Crystal  Symmetry  Theory  Result
orthorhombic NiPd3Sn2  Ibam, #72  r²SCAN  resistivity × MFP, worst axis 43.3 ×10⁻¹⁶ Ω m²
tetragonal Ni5SnS  P4/mmm, #123  r²SCAN  incompressibility 181 GPa